Computed values

AM05 gives GaInS2Te in Cc (remark: doubtful) a directionally averaged hole effective mass (harmonic mean) of 1.924 mₑ. HLE16 predicts that GaBaKO3 in C2/m (remark: doubtful) has a directionally averaged hole effective mass (harmonic mean) of 3.330 mₑ. r2SCAN predicts that BaSr3Mg2As2P2 in Cm has a directionally averaged hole effective mass (harmonic mean) of 0.521 mₑ, a frequency of the highest optical mode at Γ in the computed cell of 308.8 cm^-1 and a ΔE_mix vs. Cm BaSr3Mg2As4 and Cm BaSr3Mg2P4 of -3.869 meV/atom. r2SCAN predicts that BAl3P3As in Pmm2 has a directionally averaged hole effective mass (harmonic mean) of 0.328 mₑ, a VRH shear modulus G of 58.45 GPa, a VRH-averaged elastic modulus E of 146.1 GPa, a Poisson's ratio (Voigt–Reuss–Hill average) of 0.250 and an empirically predicted hardness HV of 8.826 GPa.